Q: What does MACE-MPA-0 (machine-learned potential) give for Fe₅Si₇ in I4mm, No. 107?
A: The min. optical phonon freq. at Γ (imag. as negative) is 92.12 1/cm.

Q: What does PET-OMat-S (machine-learned potential) give for TaNbNi4 in P-3m1?
A: The E_f is -0.2 eV atom⁻¹.

Task: estimate the HSE06 result for CdCu₂SiSe₂Te₂ in C2, No. 5.
Answer: E_onset (α = 10 μm⁻¹) 2.339 eV, 589 nm reflectivity 29.47 %, n(589 nm) 3.348, absorption index k at 589 nm 0.287, n(193 nm) 2.158 and absorption index k at 193 nm 1.840

Task: estimate the MACE-MPA-0+D3(BJ) (machine-learned potential) result for AuAgS in Ima2, No. 46.
Answer: E_f 0.0 eV atom⁻¹

Q: What does r2SCAN give for Pb₄Ca₂Se₃S₃ in P2/m, No. 10 (remark: without LO-TO splitting)?
A: The highest optical phonon frequency at Γ is 238 1/cm.

Q: What does r2SCAN+D3(BJ) give for SbS₂ in C2/m, No. 12?
A: The cell volume per atom is 24 Å3/atom.

Task: estimate the LDA result for La3Rh2CdGa2 in Amm2.
Answer: cell volume per atom 22 Å3/atom

Task: estimate the PBEsol result for strontium gallium tantalate (Sr₂GaTaO₆) in I4/m, No. 87.
Answer: theoretical minimum direct band gap 4.092 eV

Task: estimate the PBEsol result for MnSmGe in P4/nmm, No. 129 (using the SmMnSi cell parameters).
Answer: DOS within ~0.2 eV of E_F 3.244 states/eV per atom, spin polarization near the Fermi level 67.47 % and largest single-site spin moment (m_max) 5.472 Bohr magnetons

Task: estimate the r2SCAN result for ZrMg₂GeO₆ in R3, No. 146.
Answer: cell volume per atom 10 Å3/atom

Q: What does r2SCAN+rVV10 give for Co₅RuMoW in C2, No. 5 ([010] axis strained by -2.4%, remaining dimensions unchanged)?
A: The DOS within ~0.4 eV of E_F is 0.822 states/eV per atom.

Q: What does r2SCAN+SOC give for C4H7BrINTe2 in Cc (-1% uniaxial strain along [001])?
A: The harmonic mean of the directional hole effective masses is 2.352 mₑ.

Q: What does PBEsol give for kesterite-type copper zinc tin sulfide (-1.2% strain applied along the [110] axis)?
A: The E_strained − E_unstrained is 0.812 meV/atom and the uniaxial stress (tension positive) is -1.038 GPa.

Q: What does r2SCAN+rVV10 give for Pb₄Sb₆S₁₃ in P1, No. 1 (at a pressure of 0.5 GPa)?
A: The a-axis length is 4.001 Å, the b is 16.38 Å, the cell length c is 17.36 Å, the theoretical density is 5.831 g/cc, the ⟨d_NN⟩ is 2.560 Å and the shortest Sb–neighbor distance in the first coordination shell is 2.425 Å.
In experiments on Pb4Sb6S13 (robinsonite, triclinic, P-1) at ambient pressure, the density is 5.63 g/cm³ (direct density measurement).

Q: What does PBEsol give for AgGdOSe in P4/nmm, No. 129 (biaxially strained by +1.5% in the (001) plane)?
A: The cell volume per atom is 18 Å3/atom.

Q: What does PBEsol give for MgB₂GeN₄ in I-42m, No. 121?
A: The E_f is -0.6 eV atom⁻¹.

Q: What does PBEsol give for manganese aluminium boride MAB phase (-2% strain applied along the [001] axis)?
A: The total magnetic moment per atom is 0.1 Bohr magnetons per atom.

Q: What does LDA give for RuLaBa₂O₆ in R-3, No. 148 (+3% strain applied along the [0001] axis)?
A: The total magnetic moment per atom is 0.3 Bohr magnetons per atom.

Q: What does r2SCAN give for CaCoRuGe2 in C2?
A: The configurational energy (I-4m2 ordering taken as zero) is -3.874 meV/atom.

Task: estimate the SG4 result for VHf₈ in I4/mmm, No. 139 (using the Ta₈V cell parameters).
Answer: DOS within ~0.2 eV of E_F 1.375 states/eV per atom

Q: What does r2SCAN+rVV10 give for PoSe₂ in R-3m, No. 166?
A: The min. optical phonon freq. at Γ (imag. as negative) is 16.44 1/cm.

Task: estimate the HSE06@PBE result for a sheet of Sb₄SSeTe₄ (uniaxial ε = +2% along the shortest lattice translation) (remark: doubtful).
Answer: valence band maximum below the vacuum level 5.2 eV

Q: What does r2SCAN+D3(BJ) give for SOI₂ in P2₁/m, No. 11?
A: The electron effective mass m* is 1.04 mₑ.

Q: What does r2SCAN-L give for TaNb6WC4 in P3m1 (+0.5% biaxial strain in the (0001) plane)?
A: The DOS within ~0.4 eV of E_F is 0.422 states/eV per atom.

Q: What does SevenNet-l3i5 (machine-learned potential) give for HgCd₇S₇Se in R3m, No. 160?
A: The E_f is -0.6 eV atom⁻¹.

Task: estimate the revTPSS result for ZnHgSTe in R3m, No. 160.
Answer: cell volume per atom 27 Å3/atom

Q: What does mBJ give for Li2Ba2SbBi in P-6m2?
A: The theoretical VBM–CBM gap is 1.2 eV.

Task: estimate the r2SCAN result for NiSn2Bi in P21/m.
Answer: theoretical VBM–CBM gap 0.0 eV

Q: What does rVV10 give for C₁₁H₇AuIN in P-1, No. 2 (at a pressure of 8 GPa) (remark: without LO-TO splitting)?
A: The highest optical phonon frequency at Γ is 3204 1/cm.

Task: estimate the PBEsol result for Cd₃BeMg₂Te₆ in P3m1, No. 156 (biaxially strained by -1.5% in the (0001) plane).
Answer: electron effective mass m* 0.11 mₑ

Task: estimate the SCAN result for PtCuGaAl in F-43m.
Answer: DOS within ~0.2 eV of E_F 0.203 states/eV per atom and Fermi velocity averaged over the Fermi surface 12.21 10⁵ m/s

Task: estimate the PBEsol+DMFT result for V₂MnPbK₂O₈ in P-3m1, No. 164.
Answer: largest screened d-shell local moment in the paramagnetic phase 4.801 Bohr magnetons and maximum short-time (τ = 0) d-shell moment 4.822 Bohr magnetons